formula  method  remark  Ga_Au–V_Au pair migration barrier along [001] [eV]  Ga_Au–V_Au pair migration barrier along [1$\bar{3}$0] [eV]  Ga interstitial(cy) migration barrier along [001] [eV]  Ga interstitial(cy) migration barrier along [1$\bar{3}$0] [eV]
Ga grain-boundary diffusion in fcc Au along the Σ5 (310)[001] symmetric tilt boundary  RPBE  the same calculation in r2SCAN missed its lab check  0.33  0.33  0.29  0.44